Calculated properties

Calculations on SSe3SnZr (Cm, monoclinic) with rVV10 (remark: doubtful: it relaxed to a cell whose proportions differ from the given one's by over 8%; without LO-TO splitting) yield a highest Γ-point phonon frequency of 286 1/cm.